- CdS (space group Pmmn): HSE06 calculated band gap E<sub>g</sub> 2.21 eV; vs observed: CdS (phase not stated): band gap 2.4 eV (bulk macrocrystals)
- ordered Mg<sub>0.75</sub>Zn<sub>0.25</sub>O (space group Cmmm), +3.6% biaxial strain in (001), no Poisson relaxation: HSE06 calculated band gap E<sub>g</sub> 4.58 eV
- Au<sub>2</sub>HgGeTe<sub>4</sub> (space group I-42m), lattice fixed to that of Au<sub>2</sub>HgSiTe<sub>4</sub>: TPSS calculated band gap E<sub>g</sub> 0.00 eV
- Na2Be2PAs (space group P-6m2): DD-RSH-CAM calculated band gap E<sub>g</sub> 2.12 eV
- CoAs<sub>2</sub> (space group P2<sub>1</sub>/c): HSE06 calculated band gap E<sub>g</sub> 0.27 eV; vs observed: band gap 0.35 eV (thermal gap, approximate)
- SrPbSn<sub>2</sub>O<sub>6</sub> (space group R3), -0.8% strain applied along the [0001] axis: GLLB-SC calculated band gap E<sub>g</sub> 4.31 eV
- CdHfO<sub>3</sub> (space group R-3), biaxial ε<sub>∥</sub> = +1.6%, (10-10) plane: r2SCAN50 calculated band gap E<sub>g</sub> 7.77 eV
- Li6TePo2 (space group Immm): optB88-vdW calculated band gap E<sub>g</sub> 2.37 eV
- C4S6 (space group P21/c): DSH calculated band gap E<sub>g</sub> 2.96 eV
- SrIrGe<sub>3</sub> (space group Fmm2): HSE06 calculated band gap E<sub>g</sub> 0.00 eV
- CsRbO2 (space group Imm2): LDA calculated band gap E<sub>g</sub> 1.81 eV
- LaYMo<sub>2</sub>N<sub>6</sub> (space group Pm), -1.2% strain applied along the [001] axis: SCAN calculated band gap E<sub>g</sub> 1.54 eV
- NaBeP (space group P-6m2): SCAN calculated band gap E<sub>g</sub> 1.05 eV
- Sr<sub>4</sub>Po<sub>3</sub>S (space group Pm-3m): HSE06 calculated band gap E<sub>g</sub> 2.45 eV
- Sr<sub>3</sub>NF<sub>3</sub> (space group Pm-3m): HSE12 calculated band gap E<sub>g</sub> 2.58 eV
- LiSbTe<sub>2</sub> (space group R-3m): evGW0@PBEsol calculated band gap E<sub>g</sub> 1.15 eV
- ZnTlAsSe (space group R3m), lattice fixed to that of ZnInAsSe: PBEsol calculated band gap E<sub>g</sub> 0.00 eV
- ordered Ta<sub>0.5</sub>Nb<sub>0.5</sub>W (space group Immm): HSEsol calculated band gap E<sub>g</sub> 0.00 eV
- BaAuGe3 (space group I4mm): MVS calculated band gap E<sub>g</sub> 0.00 eV
- Sn<sub>3</sub>S<sub>4</sub>Se<sub>2</sub> (space group C2/m), -4.5% strain applied along the [010] axis: HSE12 calculated band gap E<sub>g</sub> 1.36 eV
- Y<sub>2</sub>H<sub>2</sub>SeS<sub>3</sub> (space group Pm), +1.5% strain along [010], no Poisson relaxation: r2SCAN+D3(BJ) calculated band gap E<sub>g</sub> 2.40 eV
- PdAu<sub>2</sub>Sn<sub>4</sub> (space group R-3m), +2% strain applied along the [0001] axis: r2SCAN calculated band gap E<sub>g</sub> 0.00 eV
- Ag<sub>2</sub>CdGeS<sub>2</sub>Se<sub>2</sub> (space group Fmm2): PBEsol (remark: doubtful: the gap is so narrow that the bands may be crossed or inverted) calculated band gap E<sub>g</sub> 0.03 eV
- RbCuO<sub>2</sub> (space group Cmcm): TM calculated band gap E<sub>g</sub> 1.08 eV